Task: estimate the PBEsol result for Se substituting for P (site 2 of 4) in In7AlP4As4 [Cm] (1 in 12).
Answer: calculated energy of the lowest unoccupied state relative to the highest occupied state 0.000 eV